Computed values

Q: What does EAM (force field) give for Pd2CuAu [P4/mmm] (remark: without LO-TO splitting)?
A: The highest Γ-point phonon frequency is 211 cm⁻¹.